We ran RPBE on RuAl (CsCl prototype), Σ5 (310)[001] symmetric tilt GB, Ag on Al site (one solute per 0.84 nm² of boundary area) (remark: not checked against measurements) and found that its ΔW_sep per solute atom (Rice-Wang), solute at the most stable site of either fracture surface, negative for embrittlement is -0.28 eV.

When the gas-phase dissociative ionization e⁻ + IrCp(CO)2 → IrCp(CO) + CO⁺ + 2 e⁻ is calculated with ωB97M-V//ωB97X-D3(BJ) (remark: not checked against measurements; a ground state's spin is unsure), the thermochemical onset at 0 K is 17.03 eV.

We ran ωB97M-V with measured sublimation enthalpies on the reaction MoF5(g) + 5/4 N2H4(g) → Mo(s) + 5/4 N2(g) + 5 HF(g) (remark: this method missed its lab check) and found that its enthalpy of reaction at 298 K is -1.57 eV.

We ran PBEsol on columnar-ordered La-substituted wurtzite AlN (La on 16.7% of cation sites, filled columns parallel to the c axis) (relaxed lattice, Al40La8N48 simulation cell) (remark: not checked against measurements) and found that its unit-cell dimension a is 3.247 Å and its lattice constant c is 5.185 Å.